Calculated properties

## BaSe3 (P-421m), (001) surface, ending in 2 Se over Se
r²SCAN+rVV10 results
surface energy σ: 0.54 J/m2

## (010) monoclinic K2B12F12 surface (C2/c, #15), terminated by 2 F, with a half layer of K and 2 F beneath
DFT (r2SCAN) results
surface energy σ: 0.16 J/m2

## (10-11) Mn5Si3-type Y5Si3 surface, terminated by a half layer of Y, with Si, Y, YSi, Y, Si and 2 Y beneath
DFT (r2SCAN) results
surface energy σ: 1.39 J/m2

## (101) chalcopyrite MgSnAs2 surface, terminated by a half layer of As, with Mg, As and Sn beneath
r²SCAN+rVV10 results
surface energy σ: 0.87 J/m2

## (121) triclinic C10H12Br10S8 surface (P-1, #2), H-terminated, with H and C3H2S4Br4 beneath
r²SCAN+rVV10 results
surface energy σ: 0.14 J/m2

## (101) tetragonal ScSn2 surface (I41/amd, #141), Sc-terminated, with Sn, Sn, Sc and Sn beneath
DFT (r2SCAN) results
surface energy σ: 0.95 J/m2

## (100) orthorhombic RbLiBr2 surface (Cmcm, #63), RbLiBr2-terminated, with RbLiBr2 beneath
r²SCAN+rVV10 results
surface energy σ: 0.32 J/m2

## (0001) trigonal BaCaAu2In2 surface (P-3m1, #164), terminated by a half layer of Ba, with AuIn beneath
DFT (r2SCAN) results
surface energy σ: 0.68 J/m2

## (10-17) rhombohedral As2Te2S surface (R-3m, #166), Te-terminated, with As beneath
r²SCAN+rVV10 results
surface energy σ: 0.26 J/m2

## (110) tetragonal Ba2ZnN2 surface (I4/mmm, #139), Ba2ZnN2-terminated, with Ba2ZnN2 beneath
DFT (r2SCAN) results
surface energy σ: 0.42 J/m2

## CaPtSi (P213), (201) surface, ending in Pt over Pt and Si
DFT (r2SCAN) results
surface energy σ: 1.23 J/m2

## La2TiVN5 (Cmc21), (010) surface, ending in half a plane of N over N
DFT (r2SCAN) results
surface energy σ: 1.18 J/m2

## CaPdIn2 (Cmcm), (100) surface, ending in CaPdIn2 over CaPdIn2
DFT (r2SCAN) results
surface energy σ: 1.01 J/m2

## (001) monoclinic Y2CoF8 surface (C2/m, #12), terminated by a half layer of Co, with F beneath
r²SCAN+U results
surface energy σ: 0.64 J/m2

## (0001) trigonal SrMgAu2Ga2 surface (P-3m1, #164), terminated by a half layer of Sr, with Ga beneath
DFT (r2SCAN) results
surface energy σ: 0.96 J/m2

## (120) orthorhombic PtSnS surface (Pca21, #29), Pt-terminated, with Sn2S2 beneath
DFT (r2SCAN) results
surface energy σ: 1.31 J/m2